* Na at the bcc Mo Σ5 (210)[001] symmetric tilt GB, one solute atom per 0.89 nm²: r²SCAN (remark: not checked against measurements) free surface segregation energy E_seg (bulk Mo substitutional reference, most stable site on either fracture surface, exothermic negative) -4.48 eV
* interfacial Ni in Mo(110)/bcc Ta(110) matched in a coincidence cell, one solute atom per 0.63 nm², matched at 9:8 surface cells, rotated by 19.5°, Ta strained by 1.1% and 1.1%: r²SCAN (remark: not checked against measurements; an idealized interface, with no sites tried inside the Ta; an atom of the conductor has entered the other material) energy of segregation to the free tantalum fracture surface from substitutional solution in bulk molybdenum (negative when exothermic) -2.18 eV
* Be segregated to the coincidence interface between Mo(001) and TiN(001), one solute atom per 0.79 nm², matched at 8:9 surface cells, rotated by 45°, TiN strained by -0.7% and -0.7%: r²SCAN (remark: not checked against measurements; an idealized interface, with no sites tried inside the TiN) surface segregation energy E_seg^surf relative to substitution in bulk Mo, solute on the TiN fracture surface (negative if bound) 1.16 eV
* cobalt segregated at the Mo(110)∥N-terminated wz-AlN(000-1) coincidence interface, one solute atom per 0.84 nm², matched at 6:5 surface cells, rotated by 19.5°, AlN strained by 1.4% and -0.6%: r²SCAN (remark: not checked against measurements; an idealized interface, with no sites tried inside the AlN) E_seg^FS, solute from a bulk substitutional site in Mo to the Mo fracture surface (negative = binding) -0.46 eV
* palladium segregated at the Mo(110)∥Ru(0001) coincidence interface, one solute atom per 1.05 nm², matched at 15:16 surface cells, rotated by 24.7°, Ru strained by 3% and 0.9%: r²SCAN (remark: not checked against measurements; an idealized interface, with no sites tried inside the Ru) energy of segregation to the free ruthenium fracture surface from substitutional solution in bulk molybdenum (negative when exothermic) -0.73 eV